Simulation summary

ordered Mg₀.₇₅Zn₀.₂₅O in Cm, Pᵢ | the study of a defect in DD-RSH-CAM (with r2SCAN's lattice and size correction) | EC − ED (DD-RSH-CAM) 2.06 eV | EA − E_VBM of the defect (DD-RSH-CAM) 4.62 eV | distance of the deepest charge transition level from the closer band edge, calculated with DD-RSH-CAM 3.14 eV
Mg₄NiRh in I422 | r2SCAN+rVV10 | enthalpy of formation -0.23 eV/atom
CeZnGe in P63/mmc | r2SCAN | elongation of the crystal's equilibrium form 1 | equilibrium morphology flatness 1.1 | area-weighted mean surface energy from the Wulff construction 1.07 J/m^2 | formation energy of a 5 nm nanoparticle -0.545 eV/atom | A({0001})/A_total from the Wulff construction 0.2 %
Ag4Ta7NbF48 in P1 | r2SCAN+D4 | enthalpy of formation -3.06 eV/atom
Nd₃SbSe₂ in Immm | r2SCAN | modulus of rigidity 37 GPa | elastic modulus (E) 94 GPa
BeLi₂O₄Si(010) slab in Pc | HSE06, as a correction to r2SCAN+rVV10 | IP_HSE06 7.90 eV | electron affinity χ calculated with HSE06 -0.20 eV
HfTiRe in Imma, (100) surface | r2SCAN | surface energy 2.72 J/m^2
As₄CdIn₄S in R3m | HSE06 with spin-orbit coupling | Eg (HSE06+SOC) 0.35 eV | E_inv (HSE06, negative for inverted bands) 0.35 eV